Computed values

| crystal | space group | system | theory | remark | result |
|---|---|---|---|---|---|
| Ru$_{2}$CaP$_{2}$ | I4/mmm | Mg substitutional on Ca, 1 out of 5 | HISS | - | density of states within about 0.4 eV of the Fermi level 0.214 states/eV per atom |
| AlCu$_{2}$Pt$_{2}$ | R$\bar{3}$m | neutral Al vacancy, 35 atoms/cell | MS-B86bl | - | density of states within about 0.4 eV of the Fermi level 0.552 states/eV per atom |
| In5Ga2As2Sb5 | R3m | neutral Sb vacancy (site 3 of 5), 42-atom cell | r2SCAN+D3(BJ)-ATM | - | density of states within about 0.4 eV of the Fermi level 0.096 states/eV per atom |
| Ta3Mo2Rh | P4/mmm | - | SOGGA | - | density of states within about 0.4 eV of the Fermi level 0.647 states/eV per atom |
| ZrIr2Zn | Fm-3m | - | PBEsol | - | density of states within about 0.4 eV of the Fermi level 0.216 states/eV per atom |
| YLa$_{2}$MgN | P4/mmm | - | TM | - | density of states within about 0.4 eV of the Fermi level 0.850 states/eV per atom |
| 1T-ZrTe$_{2}$ | P$\bar{3}$m1 | Cr substitutional on Zr, 1 out of 9 | PBEsol | - | density of states within about 0.4 eV of the Fermi level 0.307 states/eV per atom; spin polarisation near the Fermi level 6.74 %; net spin moment of the cell 2.738 μB; largest spin moment on one atom 3.403 μB |
| Nb4Ru | P-1 | - | HSE06 | - | density of states within about 0.4 eV of the Fermi level 0.599 states/eV per atom |
| Co$_{4}$Zr$_{3}$Ge$_{2}$Si$_{2}$ | Immm | - | MS-B86bl | - | density of states within about 0.4 eV of the Fermi level 0.629 states/eV per atom |
| CrTi$_{4}$CN$_{4}$ | R3m | - | r2SCAN+rVV10 | - | density of states within about 0.4 eV of the Fermi level 0.321 states/eV per atom; spin polarisation near the Fermi level -2.58 %; largest spin moment on one atom 2.449 μB |
| Rh$_{9}$La$_{3}$P$_{2}$ | P$\bar{3}$m1 | - | vdW-DF | - | density of states within about 0.4 eV of the Fermi level 0.634 states/eV per atom |
| MnPdP | P4/nmm | - | LDA | - | density of states within about 0.4 eV of the Fermi level 0.558 states/eV per atom; spin polarisation near the Fermi level -35.99 %; largest spin moment on one atom 1.838 μB |
| CuPd$_{7}$P$_{2}$ | Fmmm | - | r2SCAN+rVV10 | - | density of states within about 0.4 eV of the Fermi level 0.451 states/eV per atom |
| Ti6GaSn2 | P31m | - | rev-vdW-DF2 | - | density of states within about 0.4 eV of the Fermi level 0.984 states/eV per atom |
| GaNiZr$_{4}$ | I422 | Mn substitutional on Ni, 1 out of 4 | v2-sregTM | - | density of states within about 0.4 eV of the Fermi level 1.124 states/eV per atom; spin polarisation near the Fermi level -2.34 %; net spin moment of the cell 1.658 μB; largest spin moment on one atom 2.241 μB |
| CrFe4Ir4 | I4/mmm | - | PBEsol | doubtful | density of states within about 0.4 eV of the Fermi level 1.187 states/eV per atom; spin polarisation near the Fermi level -14.33 %; shear modulus (Hill average) 148.7 GPa; Young's modulus (Hill average) 355.6 GPa; elastic constant C11 397.4 GPa; elastic constant C12 61.06 GPa |